DFT results

When F6HgIn2Mn (space group Fm-3m) is calculated with DFT (PBEsol), the E_f is -1.8 eV/atom.
We ran HSE06 hybrid DFT on TaW2 (space group Cmme) (remark: doubtful: it includes the strain energy of another functional's geometry) and found that its E_f is 0.0 eV/atom.